Computed values

bare Cu(111) versus amorphous SiO2 with 4.1 OH per nm², initial uptake of MoCl5 after the inhibitor butanethiol (100 Pa; a layer with a one-molecule gap in each cell wherever it stays), precursor at 10 Pa; transition-state theory on rev-vdW-DF2//r²SCAN+rVV10 (no better than guessing on published processes) (remark: this method missed its lab check on sticking probabilities; first steps on ideal surfaces, not a film's selectivity; one patch of a glass that a learned potential made; the limits are for a further step that takes 1 s or no time; the slab has a lower form; this approach missed its lab check on selectivity); lower bound on log10 of the ratio of uptake rates, Cu(111) to SiO₂, at 250 °C -3.2; upper bound for the uptake rate on Cu(111) relative to that on SiO₂, as log10, at 250 °C 1.9